DFT results

## β1-trinickel silicide, Rh on the Ni site, 1 out of 24
WC results
remark: doubtful: it includes the strain energy of another functional's geometry
ΔE_sub: 0.30 eV

## cubic rubidium hexafluorotitanate
HISS results
theoretical largest gap near E_F: 8.357 eV
theoretical energy gap between occupied and unoccupied states: 8.357 eV

## Ta3WCo8 (space group P3m1), neutral Ta vacancy (next to 12 Co and 4 Ta), 36-atom cell, from the pure elements
DFT-HSE06 results
remark: doubtful: it includes the strain energy of another functional's geometry
defect formation energy: -11.96 eV

## SnSSe (space group P2/m), sheet, 1 layer
HSE06+D3 results
average nearest-neighbor distance: 2.607 angstrom
thickness between the outermost atoms: 3.206 angstrom
a: 3.732 angstrom
lattice constant b: 12.90 angstrom